{"compound": "AgHg₂BSe₄", "space_group": "I4̄", "method": "r2SCAN+rVV10", "magnetic moment [μB per atom]": 0.00}
{"compound": "half-Heusler MnNiSb", "space_group": "F-43m", "system": "(110) surface", "method": "DFT-r2SCAN", "work function φ [eV]": 4.54}
{"compound": "FeGa₂Sn", "space_group": "Cm", "method": "DFT-r2SCAN", "mass density [g/cc]": 6.33, "energy above the lowest-energy combination of other phases [meV per atom]": 82, "E_coh [eV/atom]": 3.40, "total density of states (TDOS) at EF [per eV per atom]": 0.24}
{"compound": "MnFe2NiAl2", "space_group": "Amm2", "method": "DFT-PBEsol", "modulus of rigidity (G) [GPa]": 77, "Young's modulus (Y) [GPa]": 203}
{"compound": "Li₅Mn₇O₁₆", "space_group": "R3", "method": "r2SCAN+U", "atomic volume [Å3/atom]": 9.7}
{"compound": "ordered Mn₂Co₄SiAs₀.₅P₀.₅", "space_group": "P4/mmm", "method": "DFT-r2SCAN", "formation energy from the elements [eV/atom]": -0.39}
{"compound": "KBiTiReO₆", "space_group": "R3m", "method": "DFT-HSE06", "magnetic moment [μB per atom]": 0.00}
{"compound": "HgBH₃Te", "space_group": "Pnma", "method": "HSE06 with spin-orbit coupling", "Eg,dir − Eg (HSE06+SOC) [eV]": 0.02, "HSE06 energy gap without minus with spin-orbit interaction [eV]": 0.07}
{"compound": "Mn2FeZn", "space_group": "P4/mmm", "method": "DFT-r2SCAN", "atomic volume [Å3/atom]": 13.6}
{"compound": "HfCuSi", "space_group": "Pnma", "system": "(101) surface", "method": "DFT-r2SCAN", "work function φ [eV]": 4.58}
{"compound": "LaGa₃O₆", "space_group": "C2/c", "method": "r2SCAN+rVV10", "magnetic moment [μB per atom]": 0.00}
{"compound": "NiGe2O5", "space_group": "P1", "method": "r2SCAN+U", "mass density [g/cc]": 5.68, "energy above the lowest-energy combination of other phases [meV per atom]": 76}